{"compound": "trigonal Mg3Pd4Al2 (11-20)", "space_group": "P-3m1", "system": "8.7 Å slab", "method": "r²SCAN+rVV10", "computed band gap [eV]": 0.0}
{"compound": "cubic Mg2Sc6N (111)", "space_group": "Fm-3m", "system": "20.9 Å slab", "method": "GAM", "computed band gap [eV]": 0.0}
{"compound": "monoclinic Zr2VN2 (110)", "space_group": "C2/m", "system": "16.4 Å slab", "method": "DFT (PBEsol)", "computed band gap [eV]": 0.0}
{"compound": "orthorhombic ZrSbSe (100)", "space_group": "Immm", "system": "9.4 Å slab", "method": "r2SCAN meta-GGA", "computed band gap [eV]": 0.0}
{"compound": "MgScCu2", "system": "(10-10) film, about 11 Å thick (on the ordered crystal's own axes), with Au for the outermost Cu", "method": "HISS+SOC", "computed band gap [eV]": 0.0}
{"compound": "Hf5Se4", "space_group": "I4/m", "system": "(110) surface, 14.6 Å film", "method": "DFT (PBEsol)", "computed band gap [eV]": 0.0}
{"compound": "tetragonal Fr2SnI4 (100)", "space_group": "I4/mmm", "system": "12.3 Å slab", "method": "r2SCAN meta-GGA", "computed band gap [eV]": 1.5}
{"compound": "trigonal BaCaAg2Zn2 (11-20)", "space_group": "P-3m1", "system": "7.0 Å slab", "method": "r2SCAN meta-GGA", "computed band gap [eV]": 0.0}